Formula, System, Functional, Remark, Result
gaseous Sn(SiH3)4, name: tetrakis(silyl)tin, G0W0@ωB97X-D3(BJ)//ωB97X-D3(BJ), not checked against measurements, "EB of occupied level 2 (numbered from the HOMO, degenerate levels grouped) 12.6 eV; EB of occupied level 3 (numbered from the HOMO, degenerate levels grouped) 12.8 eV; EB of occupied level 4 (numbered from the HOMO, degenerate levels grouped) 14.6 eV; EB of occupied level 5 (numbered from the HOMO, degenerate levels grouped) 17.8 eV; EB of occupied level 6 (numbered from the HOMO, degenerate levels grouped) 18.6 eV"
Ge on Zr's site in amorphous Ni50Zr50, mean over sites, RPBE on r2SCAN geometries, not checked against measurements; a learned potential made the glass; only 2 sites gave a value, substitutional energy with respect to bulk germanium and bulk zirconium -0.53 eV